Calculated properties

crystal, case, theory, remark, result
pristine Si–Co–Si trilayer-terminated CoSi₂(111), "reaction HfCl4 → HfCl3* + Cl* at a full inhibitor layer of (dimethylamino)trimethylsilane (bound by SiMe3(NMe2) → SiC5H14N* + H*; 2.7 per nm²), less one molecule per cell,, 1.10 nm² surface unit cell", r2SCAN+rVV10, not checked against measurements, energy of the adsorbed products relative to the separated reactants -1.13 eV
amorphous HfO₂ with 6.7×10¹⁴ OH/cm², "reaction [C4H9S]* + LaCp3 → C5H5* + [C4H9S]La(C5H5)2* (LaCp3 = tris(cyclopentadienyl)lanthanum) at a full inhibitor layer of butanethiol (bound by BuSH + OH* → C4H9S* + H2O; 3.3 per nm²), at a gas pressure of 10 Pa, in a 1.19 nm² simulation cell", transition-state theory on HSE06-D3(BJ)//r2SCAN+rVV10, "not checked against measurements; an unconfirmed saddle; in the adsorbed product the ligand only bridges to the surface; one patch of a glass that a learned potential made; the product can fall back, so it assumes a further step that takes 1 s; with estimated vibrations", "log10 of the net rate per site in s⁻¹ at 150 °C, ignoring competing reactions -8.8; log10 of the net rate per site in s⁻¹ at 250 °C, ignoring competing reactions -9.9; log10 of the net rate per site in s⁻¹ at 350 °C, ignoring competing reactions -10.8"
clean W(110), "reaction C11H26NSi* + H2O → C11H27NSi + OH* at a full inhibitor layer of (dimethylamino)dimethyl(octyl)silane (bound by SiMe2(nOct)(NMe2) → SiC11H26N* + CH3*; 1.3 per nm²), 1.48 nm² surface unit cell", RPBE//r2SCAN+rVV10, r2SCAN+rVV10 missed its lab check on layers' densities and losses; crowded by its periodic images; the products lie above the transition state, "activation barrier from the adsorbed state 0.29 eV; transition-state level, with the zero of energy at the separated reactants 0.67 eV"
bare (001) surface of tetragonal β-Mo₂N-type W₂N, "reaction Ru(tmm)(CO)3 → Ru(tmm)(CO)2* + CO* (Ru(tmm)(CO)3 = tricarbonyl(trimethylenemethane)ruthenium), at a gas pressure of 10 Pa, in a 1.46 nm² simulation cell", transition-state theory on rev-vdW-DF2//r2SCAN+rVV10, this method missed its lab check on sticking probabilities; an unconfirmed saddle; its electronic state is in doubt; the adsorbed molecule has a nearly broken bond; the saddle may be that of another motion; the slab has a lower form; with estimated vibrations, log10 of the rate constant from the adsorbed state in s⁻¹ at 250 °C 6.4
wurtzite CoO(0001) with 5.7 bridging OH per nm² (a model of cobalt's native oxide), "reaction O-H* + MoO2Cl2 → O-MoO2Cl* + HCl at a full inhibitor layer of 3-hexyne (bound by hexyne + H* → C6H11*; 2.8 per nm²), less one molecule per cell,, 1.40 nm² cell", r2SCAN+rVV10, -, reacting H-Cl distance at the transition state 1.50 Å; reacting Mo-O distance at the transition state 1.89 Å; reacting O-H distance at the transition state 1.25 Å; reacting Mo-Cl distance at the transition state 3.31 Å
"amorphous SiO2 with 4.1 OH per nm², carrying the product of O-H* + CoCp2 → O-Co(C5H5)* + CpH", "reaction Co(C5H5)* + H2 → CoH(C5H5)* + H* (with that H on an atom that held the fragment), 1.45 nm² cell", optB88-vdW//r2SCAN+rVV10, not checked against measurements; one patch of a glass that a learned potential made; the precursor's own reaction is doubtful; the slab has a lower form, energy of the adsorbed products relative to the separated reactants 0.00 eV
"Si-OH/Ge-H-terminated Si₀.₅Ge₀.₅(100), every dimer having OH on its Si and H on its Ge, on alternate sides of the row", "reaction Ru(EtCp)2 → Ru(EtCp)* + EtCp* (with further changes of bonds, opening one of the surface's Si-Ge bonds; Ru(EtCp)2 = bis(ethylcyclopentadienyl)ruthenium), 1.22 nm² surface unit cell", optB88-vdW//r2SCAN+rVV10, r2SCAN+rVV10 missed its lab check on barriers; a higher saddle may lie on the way; one random arrangement of the alloy, "activation barrier from the adsorbed state 3.11 eV; transition-state level, with the zero of energy at the separated reactants 1.97 eV"
clean Cu(111), "reaction Cu(hfac)2 → Cu(hfac)* + hfac* (Cu(hfac)2 = bis(hexafluoroacetylacetonato)copper) at a full inhibitor layer of aniline (bound by aniline → C6H6N* + ½ H2; 5.4 per nm²), less one molecule per cell,, at a gas pressure of 10 Pa, in a 1.48 nm² simulation cell", transition-state theory on r2SCAN+rVV10, "not checked against measurements; a lower path may exist; crowded by its periodic images; from a constrained structure, not a true saddle; other bonds change too; with estimated vibrations", log10 of the first-order pre-exponential factor for reaction of the adsorbed species in s⁻¹ at 250 °C 14.0; log10 of the rate constant from the adsorbed state in s⁻¹ at 250 °C -36.1
amorphous RuO₂ film on Ru(0001) bearing 3.8 OH/nm² (model of the native oxide on Ru), "reaction RuCpEt(CO)2 → Ru(C5H5)(CO)2* + Et* (RuCpEt(CO)2 = dicarbonyl(cyclopentadienyl)(ethyl)ruthenium), 1.57 nm² surface unit cell", r2SCAN+rVV10, not checked against measurements; one patch of a glass that a learned potential made, "reaction energy from the separated reactants to the adsorbed products, with the surface annealed -0.61 eV"
amorphous Si₃N₄ with 4.3 NH₂ and 4.3 NH per 100 Å² of surface, "reaction N-H* + HfCl4 → N-HfCl3* + HCl at a full inhibitor layer of (3-aminopropyl)triethoxysilane (bound by APTES → SiC9H22NO3* + H*; 1.7 per nm²), less one molecule per cell,, at a gas pressure of 10 Pa, in a 1.16 nm² simulation cell", transition-state theory on rev-vdW-DF2//r2SCAN+rVV10, not checked against measurements; an unconfirmed saddle; its edge-sharing tetrahedra may be unusually reactive; one patch of a glass that a learned potential made; the slab has a lower form; with estimated vibrations, "Ea(from adsorbed state, 250 °C) in the Arrhenius rate law 0.67 eV; log10 of the rate constant from the adsorbed state in s⁻¹ at 250 °C 6.7; log10 of the rate constant of the reverse reaction in s⁻¹ at 250 °C 12.1; log10 of the reaction probability at 250 °C 0.0"
molybdenum (110) surface with an ordered (2×1) oxygen adlayer in three-fold hollows at half-monolayer coverage, "reaction Hf(NMe2)4 → C8H23HfN4* + H* (by C-H scission, on the surface's metal atoms; Hf(NMe2)4 = tetrakis(dimethylamido)hafnium) at a full inhibitor layer of butanethiol (bound by BuSH → C4H9S* + ½ H2; 5.0 per nm²), less one molecule per cell,, 1.82 nm² surface unit cell", optB88-vdW//r2SCAN+rVV10, "not checked against measurements; an unconfirmed saddle; the inhibitors move aside, over an unknown barrier; the reference layer relaxed to a lower form", "transition-state level, with the zero of energy at the separated reactants 0.60 eV; activation barrier from the adsorbed state 1.54 eV; ETS(inhibited) − ETS(uninhibited), each at its best site 2.83 eV"
pristine (100) surface of TiN, "reaction [C4H9S]* + ZrCp(NMe2)3 → NMe2* + [C4H9S]Zr(C5H5)(NMe2)2 (ZrCp(NMe2)3 = (cyclopentadienyl)tris(dimethylamido)zirconium) at a full inhibitor layer of butanethiol (bound by BuSH → C4H9S* + ½ H2; 5.6 per nm²), at a gas pressure of 10 Pa, in a 1.78 nm² simulation cell", transition-state theory on r2SCAN+rVV10, "not checked against measurements; a structure isn't fully relaxed; from a constrained structure, not a true saddle; the reference layer relaxed to a lower form; with estimated vibrations", log10 of the first-order pre-exponential factor for reaction of the adsorbed species in s⁻¹ at 250 °C 8.1; log10 of the rate constant from the adsorbed state in s⁻¹ at 250 °C -61.5
clean Ru(0001), "reaction HfCp2Me2 → C12H15Hf* + H* (by C-H scission; HfCp2Me2 = bis(cyclopentadienyl)dimethylhafnium) at a full inhibitor layer of 3-hexyne (bound by hexyne → C6H9* + ½ H2; 3.2 per nm²), 1.57 nm² surface unit cell", rev-vdW-DF2//r2SCAN+rVV10, "not checked against measurements; the inhibitors move aside, over an unknown barrier", "transition-state level, with the zero of energy at the separated reactants 2.34 eV; activation barrier from the adsorbed state 2.92 eV; ETS(inhibited) − ETS(uninhibited), each at its best site 3.37 eV; energy of the adsorbed products relative to the separated reactants 1.44 eV"
pristine (110) surface of NiAl, "reaction [C4H9S]* + MoO2Cl2 → Cl* + [C4H9S]MoO2Cl at a full inhibitor layer of butanethiol (bound by BuSH → C4H9S* + ½ H2; 6.5 per nm²), less one molecule per cell,, 0.92 nm² surface unit cell", r2SCAN+rVV10, "not checked against measurements; from a constrained structure, not a true saddle; the products lie above the transition state; the reference layer relaxed to a lower form; the top may be a constrained point on the way into the layer", "transition-state level, with the zero of energy at the separated reactants -0.76 eV"
OH- and H-passivated Si(100)-(2×1) with one of each on every dimer and the OH groups lined up on a single side of the row, "reaction Si-H* + Ru(tmm)(CO)3 → Si-Ru(CO)3(tmm·H)* (Ru(tmm)(CO)3 = tricarbonyl(trimethylenemethane)ruthenium) at a full inhibitor layer of (dimethylamino)trimethylsilane (bound by SiMe3(NMe2) + H* → SiC3H9* + C2H7N; 3.4 per nm²), at a gas pressure of 10 Pa, in a 1.18 nm² simulation cell", transition-state theory on r2SCAN+rVV10, "not checked against measurements; a surface atom is drawn up, over an unknown barrier; an electron may have moved between the precursor and the surface; from a constrained structure, not a true saddle; its electronic state is in doubt; other bonds change too; the final products' energy is unknown; with estimated vibrations", "log10 of the net rate per site in s⁻¹ at 150 °C, ignoring competing reactions -72.5; log10 of the net rate per site in s⁻¹ at 250 °C, ignoring competing reactions -58.9; log10 of the net rate per site in s⁻¹ at 350 °C, ignoring competing reactions -49.6"
4H-SiC(0001) surface with each outermost Si atom capped by a single H, "reaction Si-H* + Hf(NEtMe)4 → Si-Hf(NEtMe)3* + HNEtMe (Hf(NEtMe)4 = tetrakis(ethylmethylamido)hafnium), 1.56 nm² surface unit cell", HSE06-D3(BJ)//r2SCAN+rVV10, r2SCAN+rVV10 missed its lab check on barriers; a lower path may exist; on the hexagonally stacked one of this polytype's two terraces; the saddle may be that of another motion, "activation barrier from the adsorbed state 1.51 eV; transition-state level, with the zero of energy at the separated reactants 0.65 eV"
"bare cubic TaN(100), distorted", "reaction [C2H3O2]* + MoO2Cl2 → Cl* + [C2H3O2]MoO2Cl* at a full inhibitor layer of acetic acid (bound by AcOH → C2H3O2* + ½ H2; 5.2 per nm²), 1.54 nm² cell, gas at 10 Pa", transition-state theory on r2SCAN+rVV10, "not checked against measurements; an unconfirmed saddle; in the adsorbed product the ligand only bridges to the surface; its electronic state is in doubt; the adsorbed precursor is ionized, so this holds only at about one per cell; the ideal slab's distortion is peculiar to this cell; the product can fall back, so it assumes a further step that takes 1 s; with estimated vibrations", "log10 of the net rate per site in s⁻¹ at 250 °C, ignoring competing reactions -9.0; log10 of the net rate per site in s⁻¹ at 400 °C, ignoring competing reactions -10.3; log10 of the net rate per site in s⁻¹ at 550 °C, ignoring competing reactions -11.2"
amorphous TiO2 with 4.1 OH per nm², "reaction O-[C5H13O2Si]* + HfCl4 → O-HfCl3* + [C5H13O2Si]Cl* at a full inhibitor layer of trimethoxy(propyl)silane (bound by Si(nPr)(OMe)3 + H* → SiC5H13O2* + CH4O; 2.0 per nm²), 1.46 nm² cell, gas at 10 Pa", transition-state theory on HSE06-D3(BJ)//r2SCAN+rVV10, "not checked against measurements; from a constrained structure, not a true saddle; one patch of a glass that a learned potential made; the product can fall back, so it assumes a further step that takes 1 s; the top may be a constrained point on the way into the layer; with estimated vibrations", "log10 of the net rate per site in s⁻¹ at 250 °C, ignoring competing reactions -6.1; log10 of the net rate per site in s⁻¹ at 350 °C, ignoring competing reactions -6.8"
"hydroxylated m-ZrO₂(1̄11), bridging OH coverage 4.5 nm⁻²", "reaction [C5H7O2]* + Zr(NMe2)4 → NMe2* + [C5H7O2]Zr(NMe2)3* (Zr(NMe2)4 = tetrakis(dimethylamido)zirconium) at a full inhibitor layer of acetylacetone (enol) (bound by Hacac + OH* → C5H7O2* + H2O; 3.0 per nm²), 1.33 nm² surface unit cell", optB88-vdW//r2SCAN+rVV10, not checked against measurements; a higher saddle may lie on the way; an unconfirmed saddle, "transition-state level, with the zero of energy at the separated reactants 1.71 eV; activation barrier from the adsorbed state 2.56 eV"
OH-terminated wurtzite ZnO(0001) with a bridging hydroxyl density of 5.6 nm⁻², "reaction Hf(NEtMe)4 → Hf(NEtMe)3* + NEtMe* (with further changes of bonds; Hf(NEtMe)4 = tetrakis(ethylmethylamido)hafnium), 1.08 nm² surface unit cell", r2SCAN+rVV10, crowded by its periodic images; the polar slab has an unscreened field, Hf–O separation at the saddle point for the bond that forms 2.02 Å; N–Zn separation at the saddle point for the bond that forms 2.02 Å; Hf–N separation at the saddle point for the bond that breaks 3.03 Å; TS imaginary frequency (lower bound) 56 cm⁻¹